Q: What does PET-OMat-S (machine-learned potential) give for MnAl2 in P6/mmm (remark: not the ground state)?
A: The formation energy is -0.06 eV per atom.

Q: What does WC give for tellurium(VI) oxide in P6322?
A: The formation energy is -0.86 eV per atom.
In the lab, TeO3 (R-3c) shows a formation enthalpy of -348 kJ/mol (298 K).